DFT results

| Compound | Space group | Case | Method | Remark | Result |
|---|---|---|---|---|---|
| MoPd$_{5}$ | P$\bar{6}$2m, no. 189 | - | EAM (force field) | - | bulk modulus 164 GPa |
| CaLa$_{2}$SnN | P4/mmm, no. 123 | - | PET-MAD-S 1.6 (machine-learned potential) | - | volume 26 Å³ per atom |
| BaSnS2 | Pm | - | GGA-PBEsol | doubtful | mean electronic relative permittivity 9.734; long-wavelength refractive index (mean over directions) 3.120 |
| Ni$_{5}$Al$_{3}$ | Cmmm, no. 65 | ε$_{biax}$ = +1% in the (010) plane | OFR2 | - | density of states within about 0.2 eV of the Fermi level 0.475 states/eV per atom; energy relative to the unstrained cell 1.522 meV/atom; mean in-plane stress, positive in tension 2.476 GPa |
| Sr$_{2}$PtAl | R3m, no. 160 | - | MACE-MPA-0 (machine-learned potential) | - | energy of formation -0.7 eV per atom |
| Ru$_{3}$Mo$_{3}$Al$_{2}$ | R32, no. 155 | - | GGA-PBEsol | - | lowest optical phonon at the zone centre (negative if imaginary) 98.10 cm⁻¹; resistivity from phonons at 300 K (in the basal plane) 57.43 μΩ cm; resistivity from phonons at 300 K (along c) 48.62 μΩ cm; electron-phonon coupling constant λ 0.873; electrons' mean free path at 300 K 2.248 nm |
| TaNb$_{3}$CN | Cm, no. 8 | - | GGA-PBEsol | without LO-TO splitting | top optical phonon 692 cm⁻¹ |
| CuHg2InSe4 | I-4 | -0.5% biaxial strain in the (001) plane | SevenNet-0 (machine-learned potential) | - | energy relative to the unstrained cell 0.169 meV/atom; mean in-plane stress, positive in tension -0.194 GPa |